At the transition-state theory on ωB97M-V//r2SCAN+rVV10 level, bis(ethylcyclopentadienyl)ruthenium adsorbed on a full inhibitor layer of dichlorodimethylsilane (bound by SiMe2Cl2 + H* → SiC2H6Cl* + HCl; 2.8 per nm²), less one molecule per cell, on amorphous SiO$_{2}$ with 4.1×10¹⁴ OH/cm² (1.45 nm² surface unit cell, gas-phase pressure of 10 Pa) (remark: not checked against measurements; one patch of a glass that a learned potential made; the slab has a lower form; with estimated vibrations) shows a log10 of the equilibrium fractional coverage by the intact molecule, ignoring reactions (250 °C) of -5.7.
According to LAK with a full core hole on r2SCAN geometries, an O atom (of a hydroxyl; neighbours Zn at 1.96 Å (which has 4 O), Zn at 2.03 Å (5 O), Zn at 2.07 Å (5 O); H at 1.017 Å; 1.02 Å from the defect) at interstitial H (charge +1; as a hydroxyl; nearest metals Zn at 2.2 Å, Zn at 2.4 Å, Zn at 2.5 Å, In at 2.6 Å and In at 2.7 Å) in a-InZnO (In:Zn = 1:1) (1 eV broadening applied, energy calibrant: measured ZnO peak) (remark: not checked against measurements; a learned potential made the glass; includes a lasting rearrangement of the glass) has a peak cross-section of the O K-edge absorption (1st of 2 peaks) of 0.79 Mb and a peak cross-section of the O K-edge absorption (2nd of 2 peaks) of 1.46 Mb.
At the scalar-relativistic MP2 level, an isolated pair of neutral C and S atoms (lowest electronic state found, relative to the separate atoms) (remark: not checked against measurements) shows an interaction energy (0.8 Å apart) of 63.95 eV, an interaction energy (0.9 Å apart) of 34.55 eV, an interaction energy (1 Å apart) of 15.92 eV, an interaction energy (1.1 Å apart) of 4.686 eV, an interaction energy (1.2 Å apart) of -1.807 eV and an interaction energy (1.3 Å apart) of -5.328 eV.
According to HSE06 on r2SCAN+rVV10 geometries, parallel-stacked bilayer WS$_{2}$ in AbA BcB registry (compressed along the stacking direction at 4 GPa, stacking written bottom first, anions in caps) (remark: not checked against measurements) has a valence band maximum relative to the vacuum above (at Γ) of -5.529 eV, a share of the valence band maximum on layer 1 from the bottom of 46 %, a share of the valence band maximum on layer 2 from the bottom of 54 %, a conduction band minimum relative to the vacuum above (at K) of -3.953 eV, a share of the conduction band minimum on layer 1 from the bottom of 100 % and a share of the conduction band minimum on layer 2 from the bottom of 0.00 %.